formula & system & theory & remark & result \\
\hline
Ru(0001)-(2×2) with 0.25 ML of O in hcp sites & C atom (in C7H9; bonded to 3 H and C) of the adsorbed product of the step Ru(EtCp)2 → Ru(EtCp)* + EtCp*, surface coverage 0.99 nm⁻² & RPBE ΔSCF on r²SCAN+rVV10 geometries & its lab check passed, but had no case like this; the product may have lower forms; the hole is probably overscreened in this small cell & C 1s core-level binding energy relative to E$_{F}$ (calibrated against one experimental peak) 285.34 eV \\
clean (100) surface of TiN & C atom (in C5H5; bonded to H and 2 C; one of 3 alike) of the adsorbed product of the step RuCp2 → Ru(C5H5)* + C5H5*, surface coverage 0.86 nm⁻² & r²SCAN ΔSCF on r²SCAN+rVV10 geometries & its lab check passed, but had no case like this; the product may have lower forms & C 1s core-level binding energy relative to E$_{F}$ (calibrated against one experimental peak) 284.50 eV \\
dried amorphous SiO2, with strained, exposed Si and 1.4 free OH per nm² & C atom (bonded to 3 H and C; 0.9 Å above the adsorbate-free surface's top heavy atom) of intact adsorbed iPrOH, coverage 0.69 per nm² & r²SCAN ΔSCF on r²SCAN+rVV10 geometries & its lab check passed, but had no case like this; one small patch, and a learned potential made the glass; the surface is metastable, as it has a lower form; at best metastable, as a reacted form is lower & E$_{B}$(C 1s) (adsorbate-free surface E$_{vac}$ = 0, calibrated to one experimental line) 291.24 eV \\
Ir(111) with one fcc-bound O atom per four top-layer Ir atoms (2×2 periodicity) & C atom (in CO; bonded to O, and to Ir of the surface; one of 2 alike) of reacted W(CO)6 (split into C4O4W (on Ir and O) and 2 × CO (on Ir)), surface coverage 0.98 nm⁻² & RPBE ΔSCF on r²SCAN+rVV10 geometries & its lab check passed, but had no case like this; other products may be lower & C 1s core-level binding energy relative to E$_{F}$ (calibrated against one experimental peak) 285.92 eV \\
amorphous HfO$_{2}$ with a surface OH density of 6.7 nm⁻² & C atom (bonded to H, 2 C and Hf; one of 5 alike) of intact adsorbed HfCp(NMe2)3, surface coverage 0.84 nm⁻² & HSE06 ΔSCF on r²SCAN+rVV10 geometries & its lab check passed, but had no case like this; one small patch, and a learned potential made the glass; at best metastable, as a reacted form is lower; a bond of the surface opens & E$_{B}$(C 1s) (adsorbate-free surface E$_{vac}$ = 0, calibrated to one experimental line) 289.40 eV \\
bare alpha-Al$_{2}$O$_{3}$ (0001) & C atom (in C2H6N; bonded to 3 H and N; one of 2 alike) of the adsorbed product of the step SiMe3(NMe2) → SiMe3* + NMe2*, surface coverage 0.73 nm⁻² & HSE06 ΔSCF on r²SCAN+rVV10 geometries & its lab check passed, but had no case like this; the product may have lower forms & E$_{B}$(C 1s) (adsorbate-free surface E$_{vac}$ = 0, calibrated to one experimental line) 289.28 eV \\
H-terminated Si(100)-(2×1) (one H per dimer atom) & C atom (in C2H5; bonded to 3 H and C) of reacted C2H4 (turned into C2H5 (with H from the slab, on Si)), surface coverage 0.85 nm⁻² & PBEsol ΔSCF on r²SCAN+rVV10 geometries & other products may be lower & E$_{B}$(C 1s) (adsorbate-free surface E$_{vac}$ = 0, calibrated to one experimental line) 289.31 eV \\
Mo(110) with half a monolayer of O adsorbed at three-fold hollows in a (2×1) pattern & C atom (bonded to 3 H and C; one of 2 alike) of intact adsorbed 3-hexyne, surface coverage 0.89 nm⁻² & PBEsol ΔSCF on r²SCAN+rVV10 geometries & its lab check passed, but had no case like this; a bond of the surface opens & C 1s core-level binding energy relative to E$_{F}$ (calibrated against one experimental peak) 284.39 eV \\
hydroxyl-covered monoclinic ZrO$_{2}$(-111) with a bridging OH density of 4.5 × 10¹⁴ cm⁻² & C atom (in C12H33HfN4; bonded to 2 H, N and C; one of 4 alike) of reacted Hf(NEtMe)4 (turned into C12H33HfN4 (with H from the slab, on O and Zr)), surface coverage 0.75 nm⁻² & HSE06 ΔSCF on r²SCAN+rVV10 geometries & its lab check passed, but had no case like this; other products may be lower & E$_{B}$(C 1s) (adsorbate-free surface E$_{vac}$ = 0, calibrated to one experimental line) 290.40 eV \\
clean (110) surface of RuAl & C atom (bonded to 2 H, C and Ga, and to Ru of the surface) of intact adsorbed GaEt3, surface coverage 1.00 nm⁻² & r²SCAN ΔSCF on r²SCAN+rVV10 geometries & its lab check passed, but had no case like this; partly dissociated, with a bond stretched by over 18%; at best metastable, as a reacted form is lower & C 1s core-level binding energy relative to E$_{F}$ (calibrated against one experimental peak) 283.55 eV \\
bare Cu(111) & C atom (bonded to 2 H, C and S) of intact adsorbed BuSH, coverage 1.14 per nm² & r²SCAN ΔSCF on r²SCAN+rVV10 geometries & its lab check passed, but had no case like this & C 1s core-level binding energy relative to E$_{F}$ (calibrated against one experimental peak) 285.36 eV \\
bare W(110) & C atom (in C2H5Al; bonded to 3 H and C) of reacted AlEt3 (split into C2H5Al (on W) and 2 × C2H5 (on W)), coverage 0.88 per nm² & PBEsol ΔSCF on r²SCAN+rVV10 geometries & its lab check passed, but had no case like this; other products may be lower; the hole is probably overscreened in this small cell; a charge-transfer final state, so the main line may lie higher & C 1s core-level binding energy relative to E$_{F}$ (calibrated against one experimental peak) 285.10 eV \\